Simulation summary

| Compound | Symmetry | Case | Method | Average nearest-neighbour interatomic distance [Å] | Height difference between the highest and lowest nuclei in the film [Å] | Closest atom–atom distance [Å] |
|---|---|---|---|---|---|---|
| Fr-Na-Bi compound FrNa2Bi | Pmmn, orthorhombic | (100) face, 8.2 Å thin film | r²SCAN | 3.356 | 6.359 | 3.076 |
| zirconium iron aluminum silicide Zr3FeAl3Si2 | P-62m, hexagonal | (10-10) face, 22.8 Å thin film | r²SCAN | 2.552 | 21.36 | 2.474 |